Simulation summary

We ran DFT (r2SCAN) on trigonal AgRuTeO6 [#163] (at 600 K) and found that its frequency at 50% cumulative lattice thermal conductivity is 61 1/cm and its frequency at 90% cumulative lattice thermal conductivity is 272 1/cm.